Simulation summary

compound & space group & system & method & result \\
\hline
tantalum niobium carbide (Ta₃Nb₂C₅) & C2/m & (001) in-plane biaxial strain of -2.4% & SCAN & density of states within about 0.2 eV of the Fermi energy 0.307 states/eV per atom \\
tantalum vanadium carbide (Ta₂VC₃) & Immm & (100) biaxial strain, ε∥ = +1.5%, ε⊥ = 0 & DFT (LDA) & density of states within about 0.2 eV of the Fermi energy 0.433 states/eV per atom; average in-plane normal stress (+ tensile, − compressive) 11.66 GPa \\
NiAsSe & Immm & constrained to the NiAsTe lattice & vdW-DF-C09 & density of states within about 0.2 eV of the Fermi energy 0.792 states/eV per atom \\
cadmium zinc oxide (CdZnO₂) & P4/mmm & external pressure of 6 GPa & DFT-PBE & density of states within about 0.2 eV of the Fermi energy 0.075 states/eV per atom \\
tungsten molybdenum rhenium sulfide (WMoReS₆) & - & 2D form, uniaxial strain of +2.4% in the sheet plane, transverse to the shortest primitive vector, no Poisson relaxation & DFT-PBEsol & density of states within about 0.2 eV of the Fermi energy 0.446 states/eV per atom; energy relative to the unstrained structure 4.742 meV/atom; uniaxial stress (tension positive) 2.413 N/m \\
intermetallic CoCuMo₂ & P4/mmm & - & DFT-PBE & density of states within about 0.2 eV of the Fermi energy 0.997 states/eV per atom; mean magnitude of the group velocity on the Fermi surface 3.502 10⁵ m/s \\
nickel platinum silicide (Ni₃PtSi₄) & Pm & - & DFT (LDA) & density of states within about 0.2 eV of the Fermi energy 0.306 states/eV per atom \\
ZrNiAl-type YPdAl & - & - & DFT-PBEsol & density of states within about 0.2 eV of the Fermi energy 0.701 states/eV per atom \\